DFT results

Within HSE06 at r2SCAN's lattice, a Nb-for-Hf substitution next to a Si-for-Hf substitution in monoclinic HfO2 (charge -1, C1 symmetry, atom: the defect's Si, with 5 O as neighbours) is found to have an Einstein wavenumber ν̃_E in the stiffest direction with the remaining atoms held fixed of 557 cm^-1. Within HSE, a Be-for-Si substitution in zinc-blende SiC (3C polytype, charge -1, spin 1/2, about C3v symmetry, nucleus: Si with 4 C at 1.86 to 1.90 Å, 4.87 Å from the atom with the most spin, mean of 3 alike) is found to have a net spin within the atom's Voronoi cell of 0.007 electrons, an atomic s spin population ρ_s (PAW sphere) of 0.001 electrons, a p-projected spin magnetization within the atom's PAW sphere of 0.004 electrons and a d contribution to the site's PAW-sphere spin magnetisation of 0.002 electrons. The etch step (*Si)2(*SiBr)SiBr + H(g) → (*Si)(*SiBr)SiHBr + *Si• (H• breaking the Si-Si back bond) on Si(100)-(2×1), with one Br on each dimer atom (1.18 nm² cell) was studied in r2SCAN+rVV10, where its product-state length of the new Si-H bond equals 1.49 Å. An O atom (bonded to 3 Ga; 2.58 Å from the defect) at an O vacancy holding one H (charge -1; as H on metal; the missing O was bonded to 1 In and 2 Ga; nearest metals Ga at 1.3 Å, Ga at 1.8 Å, In at 2.4 Å, Ga at 3.1 Å and Ga at 3.6 Å) in amorphous InGaO_x (In/Ga = 1/5) was studied in r²SCAN (remark: not checked against measurements; a learned potential made the glass; the structure isn't a minimum in HSE06; it may ionize in a larger cell; metals trap two of the electrons, and in HSE06 such forms are almost never as stable as charge +1; without the cell's charged background, about 0.2 eV higher per unit of positive charge; with the core hole its sign may differ), where its O 1s binding energy shift in the initial-state approximation, relative to the O mean in the pristine film equals -0.66 eV and its ΔE_B(O 1s, initial state) with respect to the same site in the defect-free cell equals 0.00 eV. subsurface interstitial H under the Si-terminated C49-TiSi2(021) surface (axes a < c < b, the most weakly bound atom of an adsorbed layer of 9.8 H atoms/nm² (8 per cell), with the others left on the surface, most stable site up to 2.37 Å deep) was studied in rev-vdW-DF2 (remark: the real surface would probably be partly covered by its own adatoms; metastable, as a structure with another adatom moved lies lower), where its signed vertical distance of H above the clean slab's top atoms equals -1.81 Å, its minimum H–Si interatomic distance equals 1.79 Å, its minimum H–Ti interatomic distance equals 1.86 Å, its distance of the hydrogen atom from the nearest neighboring hydrogen atom equals 2.02 Å, its distance from H to its nearest H neighbor in the adlayer equals 2.02 Å and its Bader charge of the hydrogen atom equals -0.58 e. Within transition-state theory on r2SCAN+rVV10, the reaction In-O + H2S → In-SH + H-O of one molecule with one In-O bond in a-In2O3 (at one 2.1 Å bond picked as typical, with the attacked In bonded to 5 O, and the leaving O to 4 In at angles of 99°, 106° and 126° to the bond) (remark: not checked against measurements; a learned potential made the glass; other bonds change too; may be several orders of magnitude too high; the search is unsure in glasses with a metal; includes a lasting rearrangement of the glass; no tunnelling or back reaction) is found to have a log10(r/s⁻¹) for the per-bond rate r at 25 °C and an equilibrium gas pressure of 1 bar of -62.1. Within RPBE on rescaled r2SCAN geometries, C trapped at a vacancy of Al in Ru2Al3 (space group I4/mmm) (the lowest of the inequivalent Al sites, C next to 4 Ru and 1 Al, including the vacancy's formation, C taken from diamond, removed Al referred to the pure element) (remark: not checked against measurements) is found to have a solution energy without ZPE correction of 2.46 eV. the Σ35 (513)[11-2] symmetric tilt grain boundary in fcc Cu (pulled along its normal at 0 K with the lateral lattice held, 40-site bicrystal 4.4 Å across at its narrowest with boundaries 12 Å apart, 450 eV cutoff, strain counted from the clean bicrystal's length) was studied in r²SCAN (remark: a rearranged structure's, as its atoms slid first), where its length of the most elongated Cu–Cu bond at the maximum stress equals 4.11 Å, its largest empty-sphere radius at the maximum stress, measured to nuclear centers equals 2.2 Å and its greatest lateral slip between neighboring atoms at the critical strain (peak stress) equals 1.1 Å.